DFT results

Q: What does HISS give for Ga2Al2Sb3As [Pmm2]?
A: The theoretical Eg^dir is 1.423 eV.